Task: estimate the ωB97M-V/SMD//B3LYP-D4 result for the fourth transition state in the aqueous oxidation of the Ge-S bond of GeH2(OH)-SGeH3 (a cluster model of GeS2) by H2O2 (3 further explicit waters, etchant at 1 mol/L, multistep oxidation; at this point: Ge-S breaks and H transfer).
Answer: Ge–S(leaving group) Wiberg bond index 0.32 and partial charge on the leaving sulfur from intrinsic atomic orbital analysis 0.21 e

Q: What does r²SCAN+rVV10 with HSE06 band edges give for Pt on Cd's site in wurtzite CdSe in P63mc (in the growth that favours it most, with chemical potentials relative to the elements of -0.2 eV for Pt and -0.89 eV for Cd) (remark: not checked against measurements)?
A: The formation energy at the VBM for charge state +3 is 2.01 eV, the formation energy at the VBM for charge state +2 is 1.67 eV, the formation energy at the VBM for charge state +1 is 1.60 eV, the formation energy at the VBM for charge state 0 is 2.23 eV, the formation energy at the VBM for charge state -1 is 3.67 eV and the formation energy at the VBM for charge state -2 is 5.56 eV.

Task: estimate the PBEsol on HSE06 geometries result for the complex formed by a substitutional Y impurity at the Al site and the N vacancy (Y(Al)–V(N)) in AlN (charge +2, spin 1/2, about Cs symmetry, nucleus: N with 4 Al at 1.84 to 1.92 Å, 1.84 Å from the atom with the most spin, mean of 2 alike).
Answer: isotropic hyperfine parameter A_iso of ¹⁴N 6.96 MHz, axial part b of the ¹⁴N hyperfine interaction (A∥ = a_iso + 2b) 1.91 MHz, ¹⁴N nuclear quadrupole coupling constant 0.45 MHz and Voronoi spin population of the atom 0.038 electrons

Task: estimate the ωB97X-D3(BJ) result for the gas-phase formation of SiBr3OCH2CH3 and HBr from SiBr4 and CH3CH2OH by protonolysis.
Answer: entropy of reaction at 298 K and 1 bar -6.0 J/(mol K) and reaction zero-point energy change ΔE_ZPE -9.6 kJ mol⁻¹

Task: estimate the harmonic transition-state theory on r²SCAN+rVV10//rev-vdW-DF2 result for the reaction RuCp2* → Ru(cyclo[CCHCHCHCH])(Cp)* + H* on Al-terminated RuAl(100) precovered with 16.1 H per nm² (1.61 nm² cell) (remark: the same calculation in rev-vdW-DF2 missed its lab check on clean surfaces' barriers; the barrier may be too high, as the path starts above the reactants' lowest state; the barrier may be too low, as DFT didn't follow the whole path; may be too fast, as any rise to the separated fragments isn't counted).
Answer: log10 of the forward rate constant in s⁻¹ at 200 °C 6.2, log10 of the forward rate constant in s⁻¹ at 300 °C 7.4 and log10 of the forward rate constant in s⁻¹ at 400 °C 8.2

Task: estimate the HSE result for a substitutional La impurity at the Zr site (La(Zr)) in t-ZrO2 (remark: not checked against measurements).
Answer: highest stable defect charge state 1 e and lowest thermodynamically stable charge state -1 e

Task: estimate the r²SCAN+rVV10 result for the band of the O-C stretch of CH3 bonded to O (the 2nd highest in wavenumber of 3 such; one mode per cell) at the reacting site before the step O-Hf(OMe)3* + H2O → O-Hf(OH)(OMe)2* + MeOH (earlier: Hf(OMe)4 monomer binds at O-H and loses OMe as MeOH) on Q³ α-cristobalite SiO2(101) surface (4.9 SiOH nm⁻²) (1.6 nm² per periodic cell).
Answer: average length of the stretching bonds 1.415 Å and Cartesian interatomic force constant along the bond 21.3 eV/Å²

Q: What does transition-state theory with Eckart tunneling on PW6B95-D3(BJ)//ωB97X-D3(BJ) give for the gas-phase oxygen transfer IrCl(CO)2 + N2O → IrOCl(CO)2 + N2 (remark: the same calculation in ωB97M-V missed its lab check on rates; part of the path wasn't followed, so the barrier may be higher; needs a change of spin, so may be far slower; strong spin-orbit coupling is left out; a far lower saddle may exist)?
A: The base-10 logarithm of the bimolecular rate constant in cm³ molecule⁻¹ s⁻¹ for the singlet path at 100 °C in the high-pressure limit is -27.1, the base-10 logarithm of the bimolecular rate constant in cm³ molecule⁻¹ s⁻¹ for the singlet path at 200 °C in the high-pressure limit is -24.1, the base-10 logarithm of the bimolecular rate constant in cm³ molecule⁻¹ s⁻¹ for the singlet path at 300 °C in the high-pressure limit is -22.1 and the base-10 logarithm of the bimolecular rate constant in cm³ molecule⁻¹ s⁻¹ for the singlet path at 400 °C in the high-pressure limit is -20.6.

Task: estimate the LC-ωPBE-D3(BJ)/SMD//B3LYP-D4 result for cleavage of the gallium-nitrogen (Ga-N) bond of the GaN model cluster GaCl2(H2O)-NHGa(OH)2(H2O) by H2O2 in water, the O-O bond of H2O2 remaining whole (3 additional explicit H₂O, etchant at 1 mol L⁻¹, path starting with binding of the new group at the metal center) (remark: this method missed its lab check; the change with temperature is unreliable; the metal has fewer neighbors than in many solids, so may react far more easily than its film; the metal may hold too few waters; ωB97M-V's barriers on metals are below measured ones; forms with a further bridge, which can be much lower, were left out).
Answer: log10 k (Eyring, per bond, k in s⁻¹, 80 °C, 1 M etchant) -1.7

Task: estimate the PW6B95-D3(BJ)//ωB97X-D3(BJ) result for the gas-phase ligand-exchange reaction Hf(CH3O)4 + AlCl3 → Hf(CH3O)3Cl + Al(CH3O)Cl2 (remark: not checked against measurements).
Answer: ΔH of reaction at 298 K -21.8 kJ mol⁻¹

Task: estimate the optB88-vdW//rev-vdW-DF2 result for Al(N(CH3)2)(dmap) adsorbed on Al-terminated Ni2Al3(10-11) (dmap: 1-dimethylamino-2-propoxide) (remark: the same calculation in rev-vdW-DF2 missed its lab check).
Answer: ΔEf (vs. Al(s), CH4(g), H2O(g), NH3(g), H2(g)) 2.05 eV

Q: What does r²SCAN give for a substitutional O impurity at the Ge site (O(Ge)) in zinc-blende GeSi in F-43m (ordered supercell, q = -1, 1 unpaired electron, off-site O (interstitial–vacancy-like))?
A: The on-site IFC of O (softest axis) is 2.4 eV/Å², the O self-force constant in the principal direction of intermediate stiffness is 4.8 eV/Å² and the on-site IFC of O (stiffest axis) is 37.9 eV/Å².